Computed values

[DFT-PBEsol] fcc Cu(111)/Ta-terminated rocksalt TaN(111)/fcc Cu(111) heterostructure with a TaN thickness of 11 atomic planes, layers named in order from the bottom, domain matching 13:9:13 in surface cells, strain within 1.5%, close-packed rows offset in azimuth by 14° then 14° relative to the preceding layer, two leads crystallographically aligned (remark: the same calculation in r2SCAN missed its lab check; an idealized interface; a lower structure may exist): interfacial adhesion energy of the top Cu on TaN = 4.28 J m-2
[RPBE] Nb [Im-3m, no. 229], under [100] uniaxial tensile stress (remark: not checked against measurements; in r2SCAN an instability sets in before the peak): engineering strain at the peak of the tensile stress–strain curve = 17.5 %
[RPBE//rev-vdW-DF2] dissociation of adsorbed RhCl(CO)2 into adsorbed Rh(CO)2 and Cl on the Al/Rh-terminated RhAl(110) surface (remark: this method puts whole depositions too far uphill): ΔrE for separately adsorbed species = -0.74 eV
[PBEsol on rescaled r²SCAN geometries] Si2Ti [Fddd, no. 70], freestanding 0.47-nm-diameter nanowire oriented along the [100] direction, with a the shortest axis and c the longest, 6 atoms per repeat, as Ti2Si4, in a competing spin state with moments of up to 0.34 μB that sum to 0.34 μB (remark: partly reconstructed from the ideal cut): ΔE per 6-atom cell with respect to the magnetic configuration with moments of up to 1.07 μB totalling 1.54 μB = 0.049 eV